Hg4Te3Se in P-43m | LDA | bulk modulus 49 GPa
PtRhRu2 in Pmm2 | GGA-PBEsol | bulk modulus 321 GPa